Computed values

PBEsol ΔSCF on r2SCAN+rVV10 geometries predicts that a surface Mo atom (bonded to 10 Mo, and to C and O of the adsorbate; 0.1 Å above the adsorbate-free surface's top heavy atom; one of 6 alike) beside the adsorbed product of the step W(CO)6 → W(CO)5* + CO* on clean Mo(110) (adsorption density 0.89 nm⁻²) (remark: its lab check passed, but had no case like this; the product may have lower forms) has an E_B(Mo 3d5/2) (E_F = 0, calibrated to one experimental line) of 227.82 eV and a Mo 3d5/2 chemical shift referenced to the substrate's own Mo 3d5/2 line of -0.08 eV.